Simulation summary

ZrMo2C (space group Cmmm) | DFT (LDA) | D(E) averaged from about 0.2 eV below to about 0.2 eV above E_F: 0.871 states/eV per atom | average electron speed at the Fermi level: 3.237 10⁵ m/s
Ti2TaNb3 (space group Cmmm) | vdW-DF-C09 | D(E) averaged from about 0.2 eV below to about 0.2 eV above E_F: 1.766 states/eV per atom
Ti2CSi MAX phase, biaxially strained by +0.5% in the (0001) plane | SCAN (remark: doubtful) | D(E) averaged from about 0.2 eV below to about 0.2 eV above E_F: 0.375 states/eV per atom
TaNbRu4Pt2 (space group I4/mmm) | optB86b-vdW | D(E) averaged from about 0.2 eV below to about 0.2 eV above E_F: 0.823 states/eV per atom
Ta2GeB (space group P63/mmc) | DFT-r2SCAN | D(E) averaged from about 0.2 eV below to about 0.2 eV above E_F: 0.419 states/eV per atom
TiCr2Mn (space group F-43m) | optB88-vdW | D(E) averaged from about 0.2 eV below to about 0.2 eV above E_F: 0.731 states/eV per atom | average electron speed at the Fermi level: 3.901 10⁵ m/s
WAg5 (space group R32, rhombohedral) | DFT (LDA) | D(E) averaged from about 0.2 eV below to about 0.2 eV above E_F: 0.962 states/eV per atom
PbSiGe2 (space group C2/m, monoclinic) | optPBE-vdW | D(E) averaged from about 0.2 eV below to about 0.2 eV above E_F: 0.082 states/eV per atom
Ba2SrNa (space group P4mm) | DFT-HSE06 | D(E) averaged from about 0.2 eV below to about 0.2 eV above E_F: 1.020 states/eV per atom | average electron speed at the Fermi level: 2.875 10⁵ m/s
HfNb2 (space group Cmmm, orthorhombic), at the lattice parameters of TaNb2 | DFT-PBEsol | D(E) averaged from about 0.2 eV below to about 0.2 eV above E_F: 1.410 states/eV per atom
Y2RhGe (space group Amm2, orthorhombic) | DFT (LDA) | D(E) averaged from about 0.2 eV below to about 0.2 eV above E_F: 0.718 states/eV per atom | average electron speed at the Fermi level: 3.086 10⁵ m/s
TaWMo2 (space group C2/m, monoclinic) | DFT-HSE06 | D(E) averaged from about 0.2 eV below to about 0.2 eV above E_F: 0.300 states/eV per atom | average electron speed at the Fermi level: 8.874 10⁵ m/s
AuSn (space group Cmcm, orthorhombic) | HISS | D(E) averaged from about 0.2 eV below to about 0.2 eV above E_F: 0.387 states/eV per atom | average electron speed at the Fermi level: 11.87 10⁵ m/s
MgAuZn2 (space group P4/mmm, tetragonal) | vdW-DF2 | D(E) averaged from about 0.2 eV below to about 0.2 eV above E_F: 0.307 states/eV per atom | average electron speed at the Fermi level: 11.65 10⁵ m/s | unscreened plasma energy averaged over polarisation directions: 9.109 eV | in-plane Drude plasma frequency: 9.231 eV | Drude plasma frequency for light polarized along c: 8.860 eV | (ρλ)_avg over directions: 7.779 10⁻¹⁶ Ω m²
2H-vanadium ditelluride | r²SCAN+rVV10 | D(E) averaged from about 0.2 eV below to about 0.2 eV above E_F: 0.294 states/eV per atom | spin polarization near E_F: 72.47 % | maximum atom-resolved spin moment: 1.321 μB
CaScRh2 (space group P4/mmm), on the lattice of CaYRh2 | r²SCAN+SOC (remark: doubtful) | D(E) averaged from about 0.2 eV below to about 0.2 eV above E_F: 0.438 states/eV per atom | average electron speed at the Fermi level: 5.821 10⁵ m/s
Nb2WCN2 (space group Amm2, orthorhombic) | DFT-PBEsol | D(E) averaged from about 0.2 eV below to about 0.2 eV above E_F: 0.184 states/eV per atom | modulus of rigidity (Hill average): 231.4 GPa | Hill Young's modulus E_H: 568.7 GPa | VRH Poisson's ratio: 0.229 | longitudinal sound velocity v_l (polycrystalline): 7.842 km s⁻¹ | transverse sound velocity v_t of the polycrystalline aggregate: 4.651 km s⁻¹
V3In (space group Pm-3n, cubic) | PBEsol+SOC | D(E) averaged from about 0.2 eV below to about 0.2 eV above E_F: 1.938 states/eV per atom | maximum atom-resolved spin moment: 0.195 μB | largest orbital moment magnitude on any atom: 0.004 μB
VAgZn2 (space group P4/mmm, tetragonal), at the lattice parameters of VAgAl2 | DFT-r2SCAN | D(E) averaged from about 0.2 eV below to about 0.2 eV above E_F: 0.544 states/eV per atom | average electron speed at the Fermi level: 4.262 10⁵ m/s | unscreened plasma energy averaged over polarisation directions: 4.571 eV | in-plane Drude plasma frequency: 4.803 eV | Drude plasma frequency for light polarized along c: 4.066 eV | (ρλ)_avg over directions: 12.59 10⁻¹⁶ Ω m²
Zn5SSe3Te (space group R3m, rhombohedral), at the lattice parameters of Sn5SSe3Te | DFT-r2SCAN | D(E) averaged from about 0.2 eV below to about 0.2 eV above E_F: 0.500 states/eV per atom
BaRh2GaAs (space group I4mm, tetragonal), biaxially strained by +1% in the (100) plane | DFT-r2SCAN | D(E) averaged from about 0.2 eV below to about 0.2 eV above E_F: 0.264 states/eV per atom | energy relative to the unstrained structure: 1.566 meV atom⁻¹ | mean in-plane stress (negative in compression): 1.147 GPa
V4NiPd (space group Cmmm, orthorhombic), biaxially strained by +1.5% in the (001) plane | r²SCAN+rVV10 | D(E) averaged from about 0.2 eV below to about 0.2 eV above E_F: 1.016 states/eV per atom | energy relative to the unstrained structure: 3.000 meV atom⁻¹ | mean in-plane stress (negative in compression): 2.426 GPa
Ti4As5 (space group I4/m, tetragonal) | AM05 | D(E) averaged from about 0.2 eV below to about 0.2 eV above E_F: 0.450 states/eV per atom
CaCd3 (space group Pm-3m, cubic), at the lattice parameters of CaIn3 | DFT-r2SCAN | D(E) averaged from about 0.2 eV below to about 0.2 eV above E_F: 0.552 states/eV per atom | average electron speed at the Fermi level: 8.521 10⁵ m/s | unscreened plasma energy averaged over polarisation directions: 7.472 eV | (ρλ)_avg over directions: 9.241 10⁻¹⁶ Ω m²